Calculated properties

Calculations on AlP:Cd (F-43m, [Cd] = 1.5×10²¹ cm⁻³, 6.25% of the Al sublattice) (periodically repeated neutral dopants, lattice constants fixed at the undoped r2SCAN values, no SOC) with TASK on r2SCAN geometries (remark: the same calculation in HSE06 missed its lab check) yield an optical effective mass (undoped host with as many holes in rigid bands) of 0.653 m_e and a unscreened plasma energy (undoped host with as many holes in rigid bands) of 1.79 eV. Calculations on the reaction ScI* → Sc* + I* on Sc/Si-terminated ScSi(010) (axes c < a < b) with harmonic transition-state theory on r2SCAN+rVV10//rev-vdW-DF2 (remark: the same calculation in rev-vdW-DF2 missed its lab check on barriers) yield a log10 of the forward rate constant in s⁻¹ (200 °C) of 4.5, a log10 of the forward rate constant in s⁻¹ (300 °C) of 5.8, a log10 of the forward rate constant in s⁻¹ (400 °C) of 6.8 and a log10 of the backward rate constant in s⁻¹ (300 °C, per site at unit coverages) of 10.3. With HISS, we obtain for an In substitutional in cubic diamond (carbon) (μ_tot(q = +1) = 2 μB, μ_tot(q = 0) = 1 μB) (remark: such values missed their lab check) a vertical emission energy if radiative (electron capture at charge +1) of 4.86 eV, a vertical photoionization energy (electron release from charge 0) of 5.31 eV, a vertical emission energy if radiative (hole capture at charge 0) of 0.71 eV and a vertical photoionization energy (hole release from charge +1) of 1.16 eV. Calculations on In on Zr's site in monoclinic ZrO2 (space group P21/c) (charge 0, spin 1/2, about C1 symmetry, nucleus: Zr with 7 O at 2.06 to 2.28 Å, 2.13 Å from the atom with the most spin) with r2SCAN on HSE06 geometries (remark: a lower, rearranged state exists) yield a quadrupole coupling eQVzz/h of ⁹¹Zr of -20.5 MHz and a net spin on the atom (in its Voronoi cell) of -0.009 electrons. With HSE06, we obtain for Ca at the Al position in ordered Sc₀.₁₂₅Al₀.₈₇₅N (space group Cm) (alloy with ordered site occupancy, 2a crystallographic site with 4 adjacent nitrogen atoms, 1.91 Å away on average) (remark: not checked against measurements) a zero phonon line (electron capture at charge 0) of 4.31 eV, a relaxation energy (electron capture at charge 0) of 0.76 eV, a mean phonon energy (electron capture at charge 0) of 74 meV, a lower bound on the Huang Rhys factor (electron capture at charge 0) of 10.2, a classical barrier to nonradiative capture (electron capture at charge 0) of 4.13 eV and an emission peak if radiative (electron capture at charge 0) of 3.54 eV. With binary-encounter-Bethe (BEB) theory on G0W0 levels//ωB97X-D3(BJ), we obtain for gaseous Mo(O2CH)3 (name: tris(formato)molybdenum) (remark: not checked against measurements) a total electron-impact ionization cross section at 10 eV of 0.148 Å², a total electron-impact ionization cross section at 12 eV of 0.500 Å², a total electron-impact ionization cross section at 15 eV of 2.17 Å², a total electron-impact ionization cross section at 20 eV of 5.74 Å², a total electron-impact ionization cross section at 30 eV of 11.8 Å² and a total electron-impact ionization cross section at 50 eV of 17.6 Å². Calculations on the reaction MoF2* → MoF* + F* on Si-terminated Mo5Si3(110) with RPBE//rev-vdW-DF2 (remark: this method puts whole depositions too far uphill) yield a reaction energy (each species adsorbed separately) of -0.61 eV. Calculations on an O atom (of a hydroxyl; neighbours In at 2.17 Å (which has 5 O), In at 2.19 Å (6 O); H at 0.979 Å; 0.98 Å from the defect) at an O vacancy holding two H (charge +2; as one H on metal and a hydroxyl; the missing O was bonded to 2 Ga; nearest metals Ga at 1.8 Å, Ga at 2.0 Å, Ga at 2.7 Å, In at 3.3 Å and In at 3.5 Å) in a-InGaO (In:Ga = 1:2) with r²SCAN (remark: not checked against measurements; a learned potential made the glass; without the cell's charged background, about 0.2 eV higher per unit of positive charge; with the core hole its sign may differ) yield an initial-state O 1s binding-energy shift (relative to its element's mean in the defect-free film) of 0.63 eV and an initial-state O 1s binding-energy shift (relative to the same atom without the defect) of 0.79 eV. With HSE06 at r2SCAN's lattice, we obtain for Cl on S's site next to interstitial H in zinc-blende ZnS (space group F-43m) (charge 0, C2v symmetry, local vibrational mode: the highest of 4, an asymmetric Zn-H-Zn stretch) (remark: rough, as the stretch pulls hard on its neighbours) a harmonic wavenumber (64-site cell, one k-point) of 1649 cm-1. Calculations on an In atom (bonded to 5 O and 1 H; to 6 O without the defect; 2.40 Å from the defect) at an O vacancy holding one H (charge +1; as H on metal; the missing O was bonded to 2 In and 2 Zn; nearest metals Zn at 1.7 Å, In at 2.2 Å, In at 2.5 Å, Zn at 2.7 Å and Ga at 3.2 Å) in amorphous In-Ga-Zn oxide (In:Ga:Zn = 1:1:2) with r²SCAN (remark: not checked against measurements; a learned potential made the glass; without the cell's charged background, about 0.2 eV higher per unit of positive charge; with the core hole its sign may differ) yield an initial-state In 1s binding-energy shift (relative to its element's mean in the defect-free film) of 0.41 eV and an initial-state In 1s binding-energy shift (relative to the same atom without the defect) of 0.31 eV. With RPBE//r2SCAN+rVV10, we obtain for the reaction CdBr* + F* + SiBr4(g) → CdBr2* + SiFBr3(g) at a top Cd atom (originally bonded to 7 F) on (111) CdF₂ surface (surface unit cell of 1.50 nm²) (remark: not checked against measurements) a reaction energy of the ligand's uptake of -1.11 eV. With r2SCAN+rVV10 on rescaled rev-vdW-DF2 geometries, we obtain for migration of the H atom deeper into Ti at its (0001) surface (1.9 H/nm², most stable site at depth ≤ 2.15 Å → most stable site at 2.15–4.3 Å depth) (remark: the same calculation in rev-vdW-DF2 missed its lab check; magnetic, but relaxed without spin) an overall barrier (without zero-point energy) of 0.54 eV.